First-principles data

Ba2Ru3O10 (C2/m, monoclinic) by r²SCAN → volume 13.0 Å³ per atom